DFT results

Sn2SiO6 (space group P42/mnm, #136)
functional: r²SCAN+rVV10
volume: 10.4 Å³/atom